DFT results

| Crystal | Symmetry | Case | Functional | Remark | Result | measured |
|---|---|---|---|---|---|---|
| monoclinic ZrO2 | P21/c | (001) surface, 8.0 Å film | PBEsol | doubtful: a label or description may not fit the structure that was computed | EA 3.29 eV | ZrO2 (phase not stated): electron affinity = 2.4 eV |
| Hf3CN2 | P-3m1 | - | WC | - | density of electronic states g(E) within roughly 0.4 eV on either side of the Fermi level 0.279 states/eV per atom | - |
| AsSb3STe2Se3 | Cm | substitutional Ti on the Sb site (Ti_Sb) (next to 2 S, 2 Se and 1 Te), site fraction 1/9 | LDA | doubtful: the moment doesn't fit the electron count, so bands are partly filled on this k-mesh | total spin moment per cell 0.899 μB; maximum site-projected spin moment 0.752 μB | - |
| ilmenite NiTiO3 | R-3 | (0001) surface, 18.1 Å film | r2SCAN | not the ground state | magnetization M 0.40 μB/atom | - |